First-principles data

r2SCAN+U run on AgCeCs2I6 [Fm-3m] finished: calculated band-gap energy = 2.03 eV
HSE06 run on Ba2FeWO6 [P4mm] finished: calculated band-gap energy = 2.05 eV
HSE06 run on elpasolite Cs2F6LuNa finished: calculated band-gap energy = 9.03 eV
r2SCANh run on BaBi2HfO6 [R3] finished: calculated band-gap energy = 3.40 eV
HSE06 run on Mn5Te8W [C2] finished: calculated band-gap energy = 0.00 eV
r2SCAN+rVV10 run on Br8PdSi [P-1] finished: calculated band-gap energy = 0.75 eV
r2SCAN run on F7KMgNi [C2/m] finished: calculated band-gap energy = 1.93 eV
HSE06 run on BaBiLi [P-62m] finished: calculated band-gap energy = 1.02 eV
HSE06 run on half-Heusler PdSnZr finished: calculated band-gap energy = 0.67 eV
r2SCAN run on LiNa5O7Si2 [P1] finished: calculated band-gap energy = 4.28 eV
HSE06 run on K2SeTe [P3m1] finished: calculated band-gap energy = 1.05 eV
r2SCAN run on EuRhSi3 [I4mm] finished: calculated band-gap energy = 0.00 eV
r2SCANh run on CoCrN2 [I-42d] finished: calculated band-gap energy = 0.00 eV
HSE06 run on Ba2BiO6U [R-3] finished: calculated band-gap energy = 3.75 eV
HSE06 run on SnO2 (tin dioxide) [Imm2] finished: calculated band-gap energy = 1.49 eV; vs observed: SnO2 (rutile, P42/mnm): band gap = 3.59 eV (direct forbidden)
an optimally tuned hybrid with spin-orbit coupling run on BiO2 [C2/c] finished: calculated band-gap energy = 2.13 eV; vs observed: optical gap = 2.0 eV (monoclinic, powder, UV-Vis diffuse reflectance)
r2SCAN run on CeNb3O9 [Cmmm] finished: calculated band-gap energy = 0.00 eV
r2SCAN+rVV10 run on Zn2GaSe2 [Pmm2] finished: calculated band-gap energy = 0.00 eV
r2SCAN0 run on F6Na2Th [P321] finished: calculated band-gap energy = 10.42 eV
r2SCAN+rVV10 run on Bi3Cl4EuO4 [Pmm2] finished: calculated band-gap energy = 0.15 eV
HSE06 run on RbS2Sb [C2/c] finished: calculated band-gap energy = 2.50 eV
r2SCAN+rVV10 run on AsSb2Se2 [C2/m] finished: calculated band-gap energy = 0.08 eV
DD-r2SCANH with spin-orbit coupling run on AuLiNa2S2 [Ibam] finished: calculated band-gap energy = 4.17 eV
r2SCAN run on perovskite sodium antimonate [Pnma] finished: calculated band-gap energy = 2.12 eV; vs observed: NaSbO3 (ilmenite, R-3): band gap = 3.6 eV